Computed values

* amorphous InGaO_x (In/Ga = 1/2), Ga atom (bonded to 5 O at 1.89 to 2.03 Å), quenched, defect-free, sample ID 1: r2SCAN with semicore states (remark: such values missed their lab check; a learned potential made the glass) C_Q(⁷¹Ga) 11.2 MHz
* added La atom in a-W<sub>2</sub>N, largest interstitial voids as initial sites, relaxed, arithmetic mean over sites: PBEsol on r2SCAN geometries (remark: the same calculation in r2SCAN missed its lab check; a learned potential made the glass; other atoms move most in some hops; single hops understate the barrier to diffusion) single-hop diffusion barrier, easiest hop 3.35 eV, E<sub>sol</sub>(TS) of the lowest-barrier hop, ref. bulk La 1.77 eV
* tetragonal (P4mm) BaTiO<sub>3</sub>(001) sandwiched between short-circuited V(001) electrodes, monodomain ferroelectric of 17 cation planes with TiO<sub>2</sub> terminations, bcc vanadium epitaxially strained to it, atomically sharp interfaces: r2SCAN+rVV10 (remark: this method missed its lab check; the electrode is strained by up to 5.9%; carriers spilled into the film in r2SCAN+rVV10, so barriers and fields reflect a pinned band edge, not the interface; includes any change in the interface's bonding) change in electron Schottky barrier height on polarization reversal (P away from minus toward the electrode) 0.22 eV, change in electron barrier height on polarisation reversal (away from the electrode minus towards it, rescaled to a thick film) 0.24 eV, effective screening length of the metal–ferroelectric interface 0.031 Å
* tetragonal TiAl<sub>3</sub> in I4/mmm, no. 139, Co<sub>Al</sub>, lowest-energy inequivalent site: RPBE on r2SCAN geometries (remark: not checked against measurements) heat of solution of cobalt (references: bulk Co and bulk Al) 0.79 eV
* bare TiN(100) against amorphous SiO<sub>2</sub> terminated by 4.1 OH per nm², initial uptake of tricarbonyl(1,3-cyclohexadiene)ruthenium after the inhibitor (dimethylamino)trimethylsilane (100 Pa; a layer with a one-molecule gap in each cell wherever it stays), p<sub>precursor</sub> = 10 Pa: transition-state theory on optB88-vdW//r2SCAN+rVV10 (no better than guessing on published processes) (remark: r2SCAN+rVV10 missed its lab check on sticking probabilities; first steps on ideal surfaces, not a film's selectivity; one patch of a glass that a learned potential made; the limits are for a further step that takes 1 s or no time; the slab has a lower form; this approach missed its lab check on selectivity; uptake on SiO2 is rough; uptake on TiN(100) may be too high) lower-bound estimate of the decadic logarithm of the uptake-rate ratio of TiN(100) to SiO<sub>2</sub> at 150 °C 11.0, lower-bound estimate of the decadic logarithm of the uptake-rate ratio of TiN(100) to SiO<sub>2</sub> at 250 °C 8.6, upper limit of the common logarithm of the ratio of the uptake rate on the (100) surface of TiN to that on SiO<sub>2</sub> at 150 °C 18.4, upper limit of the common logarithm of the ratio of the uptake rate on the (100) surface of TiN to that on SiO<sub>2</sub> at 250 °C 17.9
* polar o-HfO<sub>2</sub> with 3.12% of the cations replaced by Mg and 1.56% of the O sites left vacant as compensation, (001) growth plane, +2% biaxial strain, disorder represented by a single quasi-random Hf<sub>31</sub>MgO<sub>63</sub> supercell: LDA (remark: not checked against measurements) a-axis lattice constant 5.277 Å, lattice constant b 5.075 Å, lattice parameter c 4.946 Å
* InGaZnO<sub>4</sub> (amorphous, quench rate = 270 K/ps), In atom (bonded to 5 O; 3.70 Å from the defect) at an O vacancy (charge 0; the missing O was bonded to 2 In and 2 Zn; nearest metals Zn at 1.5 Å, Zn at 1.9 Å, In at 1.9 Å, In at 2.4 Å and Ga at 3.5 Å): r²SCAN (remark: such values missed their lab check, which had only other elements; a learned potential made the glass) C_Q (e²qQ/h) of ¹¹⁵In -256 MHz, EFG tensor asymmetry 0.85
* gas-phase dissociative electron attachment e⁻ + GeH(NMe2) → GeH + NMe2⁻: r2SCAN-D4//ωB97X-D3(BJ) (remark: not checked against measurements) thermochemical threshold E<sub>th</sub>(0 K) 2.79 eV
* alpha-Al2O3 in R-3c, Be on Al's site, charge +1, C1 but nearly C3 symmetry, local vibrational mode: the 2nd highest of 2: r²SCAN (remark: its lab check passed, but had no case like this; may lie within the host's longitudinal optical band) ¹⁶O → ¹⁸O isotope shift of the harmonic frequency for an O atom 1.60 Å from the defect Be atom -5.8 cm-1
* the gas-phase dissociation NbO2(OH) → NbO(OH) + O: B2GP-PLYP-D3(BJ)//ωB97X-D3(BJ) (remark: not checked against measurements) bond strength (BDE, 0 K) 6.93 eV
* mono-H-terminated Si(111), one H per top-layer Si, etch step (*Si)GeI3 + H(g) → *Si• + GeHI3(g) (H• breaking the last Ge-Si back bond, from the Ge side), 1.15 nm² surface cell: RPBE//r2SCAN+rVV10 (remark: not checked against measurements) initial-state adsorption energy E<sub>ads</sub> (negative values indicate binding) 0.08 eV, reaction energy from the separated reactants to the separated products -1.46 eV
* amorphous HfO<sub>2</sub> film surface with an areal OH density of 6.7/nm², full inhibitor layer of butyltrihydroxysilane (bound by Si(nBu)(OH)3 + OH* → SiC4H11O3* + H2O), 1.19 nm² supercell, coverage of 4.2 molecules/nm²: ωB97M-V//r2SCAN+rVV10 (remark: r2SCAN+rVV10 missed its lab check on layers' densities and losses; one patch of a glass that a learned potential made; sensitive to the site; some protons have moved) average reaction energy per molecule -1.11 eV, reaction energy of putting back the most weakly held molecule -0.66 eV
* bare Cu(111), reaction Ta(NMe2)5 → C10H29N5Ta* + H* (by C-H scission; Ta(NMe2)5 = pentakis(dimethylamido)tantalum), 0.88 nm² cell, gas at 10 Pa: transition-state theory on r2SCAN+rVV10 (remark: this method missed its lab check on sticking probabilities; crowded by its periodic images) Arrhenius activation energy referenced to the adsorbed state at 250 °C 0.59 eV, log₁₀ of the Arrhenius prefactor for the surface reaction starting from the adsorbed state, in s⁻¹, at 250 °C 12.7, log10 of the rate constant from the adsorbed state in s⁻¹ at 250 °C 7.1, log10 of the rate constant of the reverse reaction in s⁻¹ at 250 °C 11.0, log10 of the reaction probability per impingement at T = 250 °C 0.0
* 3C-SiC in F-43m, no. 216, Sn<sub>Si</sub>, neutral charge state: PBEsol (partly with r2SCAN force constants) + T-matrix (remark: not checked against measurements; from a small supercell, whose images affect the defect strongly) resonant frequency of phonon–defect scattering 4.4 THz
* tin on the gallium site with added hydrogen near the interface of a-Al<sub>2</sub>O<sub>3</sub> on a-InGa<sub>3</sub>Zn<sub>2</sub>O<sub>8</sub>, 0.7 angstroms inside the InGa<sub>3</sub>Zn<sub>2</sub>O<sub>8</sub> (amorphous) from interface 1: HSE06 (remark: one site in one model) net spin magnetic moment in charge state +2 0.00 Bohr magnetons
* the gas-phase ligand exchange SiH2Cl2 + AlI3 → SiHCl2I + AlHI2: transition-state theory with Eckart tunneling on CCSD(T)//ωB97X-D3(BJ) (remark: not checked against measurements; its basis overbinds saddles with such heavy atoms, so the barrier is probably too low) log10 of the high-pressure-limit rate constant (cm³ molecule⁻¹ s⁻¹) at 100 °C -26.7, log10 of the high-pressure-limit rate constant (cm³ molecule⁻¹ s⁻¹) at 200 °C -24.3, log10 of the high-pressure-limit rate constant (cm³ molecule⁻¹ s⁻¹) at 300 °C -22.8, log10 of the high-pressure-limit rate constant (cm³ molecule⁻¹ s⁻¹) at 400 °C -21.6
* diamond (C), Os<sub>C</sub>, total spin moment of 1 μB in the +1 charge state and 0 μB in the 0 charge state: HISS (remark: such values missed their lab check) vertical transition energy for radiative electron capture, initial charge state +1 5.20 eV, vertical absorption energy for exciting an electron from the defect at charge 0 to the conduction band 5.29 eV, vertical emission energy for recombination of a valence band hole with the defect in charge state 0 0.73 eV, Franck-Condon photoionization energy for hole release from charge +1 0.82 eV
* iron–iridium neutral-atom pair in isolation, lowest state identified, spin-unrestricted SCF: scalar-relativistic Hartree-Fock (remark: unlike r2SCAN's) difference between the numbers of majority- and minority-spin electrons at 1.4 Å 3, difference between the numbers of majority- and minority-spin electrons at 1.8 Å 7, difference between the numbers of majority- and minority-spin electrons at 2 Å 3
* gas-phase dissociation MgCpBr⁻ → MgBr⁻ + Cp: ωB97M-V//ωB97X-D3(BJ) (remark: not checked against measurements) E<sub>diss</sub> at 0 K 2.21 eV
* proton-assisted ligand exchange of aqueous [Ti(OH)<sub>4</sub>(H<sub>2</sub>O)<sub>2</sub>] with Cl⁻ ([Ti(OH)<sub>4</sub>(H<sub>2</sub>O)<sub>2</sub>] + Cl⁻ + H⁺ ⇌ [TiCl(OH)<sub>3</sub>(H<sub>2</sub>O)<sub>2</sub>] + H<sub>2</sub>O): ωB97M-V/SMD//B3LYP-D4 with 12 explicit outer waters plus a DLPNO-CCSD(T) correction found without them (remark: not checked against measurements, and ωB97M-V/SMD's mean absolute error on binding constants is 1.8 log units) log K at 25 °C 4.4
* gaseous RuI2, name: ruthenium diiodide: ωB97X-D3(BJ) zero point energy (ZPE) 0.032 eV
* cubic SrTiO<sub>3</sub>, Zn<sub>Ti</sub>: DD-RSH-CAM double donor level (+1/+2) above E<sub>v</sub> 0.71 eV, double donor level (+1/+2) below E<sub>c</sub> 3.56 eV, transition level (−2/+1) above E<sub>v</sub> 1.06 eV, transition level (−2/+1) below E<sub>c</sub> 3.21 eV
* brookite cell of 8 TiO<sub>2</sub> units with hafnium on 6 of its titanium sites, 1 SQS cell, stress = 0: PBEsol (remark: the same calculation in r2SCAN+rVV10 missed its lab check; these methods wrongly put other TiO2 phases below rutile; the brookite cell's phonons weren't tested) energy relative to rutile -22.5 meV per formula unit
* NbZn16 in Cmcm: rev-vdW-DF2 shortest niobium-zinc distance 2.767 Å, nearest-neighbour Zn-Zn distance 2.497 Å